Within PBEsol, Ge3Sn (R3m, no. 160) (remark: without LO-TO splitting) is found to have a highest-frequency Γ mode without LO–TO splitting of 262 cm⁻¹.
Fe2Co (I4/mmm, no. 139) was studied in r²SCAN, where its atomic volume equals 11.5 Å³ per atom.